Ba3Ga5 in Cmcm by r²SCAN -> dip position in the reflection spectrum 570 nm, R at the reflectance dip 45 %
V4Pt2CN in P-3m1 by r²SCAN -> intraband plasma frequency 4.50 eV, root-mean-square Fermi velocity 3.80 ×10⁵ m/s, interconnect figure of merit ρλ 9.87 ×10⁻¹⁶ Ω m², min. plasma freq. 2.67 eV, maximum Drude plasma frequency 5.18 eV, ρλ along the most favorable axis 7.60 ×10⁻¹⁶ Ω m²
NaIn(CO3)2 in R-3 by r2SCAN + SOC -> hole-band spin splitting 0.00 meV, valence-band spin-splitting strength αv 0.00 eV Å, spin splitting of the conduction band 0.00 meV, k-linear conduction-band spin-splitting coefficient 0.00 eV Å
RbLi2MnCl6 in P1 by r2SCAN+U+rVV10 -> magnitude of CQ(Mn) 13.8 MHz, frequency of the uppermost Mn NQR line 4.15 MHz
copper(II) oxysulfate in Pnnm by r2SCAN shifted to the HSE06 gap -> refractive index at 589 nm for light polarized along a 2.21, refractive index nb at 589 nm 1.79, index of refraction for c-polarized light (589 nm) 1.92; vs lab value: Cu2O(SO4) (dolerophanite): refractive index = 1.82 (at 589 nm, single value listed)
KAl2O2(PO4) in C2/c by r2SCAN shifted to the HSE06 gap -> n∞ 1.57, ε∞ 2.46, refractive index at a wavelength of 589 nm 1.58, Δn(λ → ∞) 0.020, Δn at 589 nm 0.021, Abbe's number 82
Rb(H2SeO3)(HSeO3) in P2_12_12_1 by r²SCAN -> mean atoms-in-molecules (AIM) basin volume for Rb 27.1 Å³, mean atoms-in-molecules (AIM) basin volume for H 1.4 Å³, mean atoms-in-molecules (AIM) basin volume for Se 15.5 Å³, mean atoms-in-molecules (AIM) basin volume for O 17.2 Å³
V3Co3Pt2 in Pmmm by r²SCAN -> imaginary part of the interband dielectric function at 0.5 eV 69, imaginary part of the interband dielectric function at 0.75 eV 59, imaginary part of the interband dielectric function at 1 eV 49, imaginary part of the interband dielectric function at 1.25 eV 41, imaginary part of the interband dielectric function at 1.5 eV 36, imaginary part of the interband dielectric function at 2 eV 34